Ba2SrFeO6 in I4/m, tetragonal / r²SCAN (remark: doubtful) / DOS within ~0.2 eV of E_F 0.448 states/eV per atom / spin polarization near the Fermi level -99.97 % / maximum site-projected spin moment 2.428 μ_B
Ba2Sr3Ca4 (001) in C2/m, monoclinic, 8.6 Å film / r²SCAN / DOS within ~0.2 eV of E_F 1.407 states/eV per atom
NiAs-type NbS in P63/mmc, (11-20) surface, 8.1 Å film / HSE06 / DOS within ~0.2 eV of E_F 0.609 states/eV per atom
Y3CuAl5, film with its surfaces parallel to the (10-10) planes, about 12 Å thick (on the ordered crystal's own axes) / rVV10 / DOS within ~0.2 eV of E_F 0.499 states/eV per atom